Computed values

crystal  symmetry  theory  remark  result
Pt3CuSn  C2/c  r²SCAN  -  average Bader volume per Pt atom 17.8 Å^3; average Bader volume per Cu atom 10.8 Å^3; average Bader volume per Sn atom 13.7 Å^3
YS2Cl2  P-1  r²SCAN+SOC  -  hole-band spin splitting 0.00 meV; linear spin-splitting coefficient for holes 0.00 eV Å; CB spin splitting 0.00 meV; coefficient α of the linear-in-k spin splitting in the conduction band 0.00 eV Å
SbAs2P  R3m  r²SCAN+rVV10  -  cell volume per atom 22.6 Å^3/atom
Tl2Ag2PaSe4  C2/m  r²SCAN+rVV10  -  absolute value of the spin moment μ_S at the Pa site (SOC included) 0.90 μB
Sc5HfAu6  Immm  r²SCAN  -  ρλ along the worst axis 17.8 ×10⁻¹⁶ Ω m²
Sc2CoCu  P4/mmm  r²SCAN  -  Drude plasma energy ħΩ_p 5.20 eV; square root of the mean-square Fermi velocity 5.16 ×10⁵ m/s; product of resistivity and mean free path 10.1 ×10⁻¹⁶ Ω m²; lowest plasma frequency ω_p 4.99 eV; largest intraband plasma frequency 5.30 eV; ρ_0λ along the best axis 9.77 ×10⁻¹⁶ Ω m²
Zr11Sb18  I-42d  r²SCAN  -  d_NN(Zr–Sb) 2.83 Å
Sn5O2(PO4)2  P-1  r²SCAN  -  shear modulus μ 12.4 GPa; elastic modulus (E) 30.2 GPa; Poisson's ratio (μ) 0.22; volumetric mass density 4.55 g/cm³; hydrostatic bulk modulus 17.1 GPa; A_U 1.5
Gd4Zr3O12  P1  r²SCAN  -  Weiss constant θ -13 K
Li4SrCu3F12  Im-3  r²SCAN+U  -  mean Bader charge on lithium atoms 0.91 e; mean Bader charge on strontium atoms 1.73 e; mean Bader charge on copper atoms 1.40 e; mean Bader charge on fluorine atoms -0.80 e
LiNO2·H2O  P2_1/c  r²SCAN+rVV10 shifted to the HSE06 gap  -  E_onset (direct absorption, α = 1/μm) 4.86 eV; computed energy difference ΔE (absorption onset minus band gap) 0.06 eV; E_onset (direct absorption, α = 10/μm) 6.62 eV; α at 589 nm (direct transitions only) 0.00 per μm; ideal solar cell efficiency for a 0.5 μm thick absorber with direct absorption only 0.0 %
RbDy2CuSe4  Cmcm  r²SCAN+rVV10  -  ratio of bulk modulus to shear modulus 1.79; v_l 3.81 km/s; transverse sound velocity 2.16 km/s; mean sound velocity v_m 2.40 km/s; Debye temperature 242 K; amorphous limit of the lattice thermal conductivity 0.52 W/m-K
KTe6  C2/c  r²SCAN+rVV10  -  Drude plasma energy ħΩ_p 4.21 eV; square root of the mean-square Fermi velocity 13.5 ×10⁵ m/s; product of resistivity and mean free path 37.6 ×10⁻¹⁶ Ω m²; lowest plasma frequency ω_p 0.25 eV; largest intraband plasma frequency 7.27 eV; ρ_0λ along the best axis 12.6 ×10⁻¹⁶ Ω m²
AuAs4  P2_1/c  r²SCAN  -  reflectivity (450 nm) 44 %; reflectivity (550 nm) 43 %; reflectivity (633 nm) 45 %; reflectivity (650 nm) 45 %
Sc3Au4Zn2  Amm2  r²SCAN  -  Sc 3d PDOS at E_F (states/eV/Sc atom) 1.21; Au 5d PDOS at E_F (states/eV/Au atom) 0.062; Zn 3d PDOS at E_F (states/eV/Zn atom) 0.009
Sc4Hf3TiN8  R-3m  r²SCAN  -  fraction of daylight transmitted by a 10-nm-thick film 87 %; width of the hyperbolic frequency range 0.00 eV; mean interband ε″ (800–2500 nm) 5.5
LaNi2Zn  Pmmn  r²SCAN  -  La 5d PDOS at E_F (states/eV/La atom) 0.58; La 4f PDOS at E_F (states/eV/La atom) 0.055; Ni 3d PDOS at E_F (states/eV/Ni atom) 0.36; Zn 3d PDOS at E_F (states/eV/Zn atom) 0.014
LaIn(AsO4)2  I-4  r²SCAN  -  magnitude of the In quadrupole coupling constant 67.7 MHz; highest In NQR frequency 11.3 MHz
YZrNi2P2  P63/mmc  r²SCAN  -  Y 4d PDOS at E_F (states/eV/Y atom) 0.26; Zr 4d PDOS at E_F (states/eV/Zr atom) 0.51; Ni 3d PDOS at E_F (states/eV/Ni atom) 0.27; P 3p PDOS at E_F (states/eV/P atom) 0.094
TiRuSi  Pnma  r²SCAN  -  interband ε_2 at 0.5 eV 36; interband ε_2 at 0.75 eV 35; interband ε_2 at 1 eV 35; interband ε_2 at 1.25 eV 30; interband ε_2 at 1.5 eV 30; interband ε_2 at 2 eV 27
β-BiB3O6  -  r²SCAN  -  zz component of the Bi electric-field-gradient tensor in its principal axis system -35.2 ×10²¹ V/m²; Bi-site field-gradient asymmetry parameter 0.29; magnitude of the Bi quadrupole coupling constant 359 MHz; highest Bi NQR frequency 59.5 MHz
TlCrSnS4  Pm  r²SCAN+rVV10  -  hole effective mass m_h* at 3° from the (001) normal 0.51 mₑ; hole mass along the b-axis 1.8 mₑ; valence-band hole effective mass at an angle of 3° to a 3.5 mₑ
Cs2Gd4Cu4S9  C2/m  r²SCAN shifted to the HSE06 gap  -  computed energy difference ΔE (absorption onset minus band gap) 0.89 eV; E_onset (direct absorption, α = 10/μm) 2.96 eV; α at 589 nm (direct transitions only) 0.21 per μm; ideal solar cell efficiency for a 0.5 μm thick absorber with direct absorption only 10.2 %
Ge3Te4  C2/m  r²SCAN+rVV10  metallic, and in good metals electrons carry most of the heat  ratio of bulk modulus to shear modulus 2.10; v_l 3.39 km/s; transverse sound velocity 1.83 km/s; mean sound velocity v_m 2.04 km/s; Debye temperature 201 K; amorphous limit of the lattice thermal conductivity 0.43 W/m-K
FePt12Cu3  P4/mmm  r²SCAN  -  shear modulus μ 79.9 GPa; elastic modulus (E) 216 GPa; Poisson's ratio (μ) 0.35; volumetric mass density 18.5 g/cm³; hydrostatic bulk modulus 245 GPa; A_U 0.47
Li2Sc2IrPdSn2  P-4m2  r²SCAN  -  ρλ along the worst axis 26.3 ×10⁻¹⁶ Ω m²
CsAtBr4  C2/c  r²SCAN+SOC  -  hole-band spin splitting 0.00 meV; linear spin-splitting coefficient for holes 0.00 eV Å; CB spin splitting 0.00 meV; coefficient α of the linear-in-k spin splitting in the conduction band 0.00 eV Å
MnIrPdAl  I-4m2  r²SCAN  -  mean Bader charge on manganese atoms 0.91 e; mean Bader charge on iridium atoms -1.97 e; mean Bader charge on palladium atoms -0.94 e; mean Bader charge on aluminum atoms 2.00 e
CaMg2Sn2  I4/mmm  r²SCAN  -  density of states at the Fermi level 0.29 per eV per atom
Sc2CuZn  Fm-3m  r²SCAN  -  interband ε_2 at 0.5 eV 25; interband ε_2 at 0.75 eV 9.3; interband ε_2 at 1 eV 5.8; interband ε_2 at 1.25 eV 11; interband ε_2 at 1.5 eV 11; interband ε_2 at 2 eV 10
HfZrCoNi  F-43m  r²SCAN  -  interband ε_2 at 3 eV 13; interband ε_2 at 5 eV 13
Y4Ge3S12  R3c  r²SCAN  -  mean Bader charge on yttrium atoms 2.07 e; mean Bader charge on germanium atoms 1.44 e; mean Bader charge on sulfur atoms -1.05 e